Within r²SCAN, the Al-N pair (Al on Rh's site and interstitial N) in Rh (Fm-3m) (108-site supercell) (remark: not checked against measurements; only an order of magnitude, with no vibrational entropy) is found to have a log10 of the equilibrium association constant K = [XY]/([X][Y]) in dilute solution at 100 °C (pair and free-solute concentrations per host atom) of 2.7 and a log10 of the equilibrium association constant K = [XY]/([X][Y]) in dilute solution at 400 °C (pair and free-solute concentrations per host atom) of 2.1.